| Formula | Space group | Theory | Remark | Result | measured |
|---|---|---|---|---|---|
| Zr$_3$Ni$_6$Al$_2$ | Im$\bar{3}$m, cubic | r²SCAN | - | energy of formation -0.57 eV per atom | - |
| KBa4Sr3Bi3Te3 | R3 | r²SCAN+rVV10 | - | bulk modulus 28 GPa | - |
| BeZr$_2$SiTe$_2$(001) slab | P$\bar{4}$m2, tetragonal | r²SCAN | - | surface energy 0.07 J/m² | - |
| Gd$_3$AlS$_6$(110) slab | Cmc2$_1$, orthorhombic | r²SCAN | - | surface energy 0.62 J/m² | - |
| CsLiGa2Te2Se2 | P2 | r²SCAN+rVV10 | with most of the surface rearranged | flatness of the equilibrium shape 1.47 | - |
| Hf$_7$Al$_3$B$_{20}$ | P$\bar{6}$m2, hexagonal | r²SCAN | - | surface energy of the lowest termination of the easiest face 0.78 J/m²; work function of the lowest termination of the easiest face 4.92 eV; share of Al in the easiest face as seen from above 49 % | - |
| NiAs-type magnesium selenide | P6$_3$/mmc, hexagonal | r²SCAN | - | electronic permittivity by r2SCAN 5.82 | MgSe (rock-salt, Fm-3m): electronic permittivity 5.95 |
| BaMo$_2$O$_5$F$_4$(001) slab | P2$_1$, monoclinic | HSE06, as a correction to r²SCAN+rVV10 | - | ionisation energy by HSE06 9.17 eV; electron affinity by HSE06 5.89 eV | - |
| Hf$_6$BiN$_2$ | C222$_1$, orthorhombic | r²SCAN | - | shear modulus 89 GPa; Young's modulus 224 GPa | - |
| Ir$_2$Ga$_2$Sn | P$\bar{4}$c2, tetragonal | r²SCAN | - | density 12.45 g/cm³; energy above competing phases 50 meV/atom; cohesive energy 4.99 eV/atom; states at Fermi level 0.10 per eV per atom | - |
| Li$_3$In$_7$P$_8$(112) slab | I$\bar{4}$m2, tetragonal | r²SCAN+rVV10 | may be polar | surface energy 0.85 J/m² | - |
| CaLa2ZrO6 | P21 | r²SCAN | - | net moment 0.00 μB per atom | - |
| Be$_2$GeCN$_4$ | I$\bar{4}$, tetragonal | r²SCAN | - | density 4.31 g/cm³; energy above competing phases 168 meV/atom; cohesive energy 5.28 eV/atom | - |
| Ca$_8$Gd$_{15}$AuO$_{32}$ | R$\bar{3}$m, rhombohedral | HSE | - | volume 16.3 Å³ per atom | - |
| LiLa$_2$CuO$_2$Se$_2$ | P$\bar{4}$m2, tetragonal | r²SCAN | - | shear modulus 42 GPa; Young's modulus 106 GPa | - |
| LiCaB$_9$ | P4/mmm, tetragonal | r²SCAN | - | electronic permittivity by r2SCAN 7.27 | - |
| MnIn$_{18}$Ga$_{17}$As$_{35}$Se | Pm, monoclinic | r²SCAN+rVV10 | - | largest atomic moment 4.17 μB; magnetisation 0.00 T; lead of parallel spins over the best other order -3 meV per magnetic atom | - |
| AgAuV$_2$O$_6$ | Cmcm, orthorhombic | r²SCAN+U | - | energy of formation -1.66 eV per atom | - |
| Mn$_9$Bi$_8$ | P$\bar{6}$m2, hexagonal | r²SCAN | - | net moment 1.67 μB per atom | - |
| Sr$_3$Hg$_{12}$TeS$_{14}$ | C2, monoclinic | HSE | - | theoretical band gap with spin-orbit coupling 2.08 eV | - |
| strontium nitride fluoride | Pnma, orthorhombic | r²SCAN | - | volume 18.7 Å³ per atom | - |
| SrZnSbF | P4/nmm, tetragonal | r²SCAN | - | net moment 0.00 μB per atom | - |
| MgNiTi3SnO10 | P-1 | HSE | - | theoretical band gap 3.91 eV | - |
| CsNb$_4$Si$_4$Sb$_4$ | Cmmm, orthorhombic | r²SCAN+rVV10 | - | density 5.69 g/cm³; energy above competing phases 130 meV/atom; cohesive energy 4.90 eV/atom; states at Fermi level 0.45 per eV per atom | - |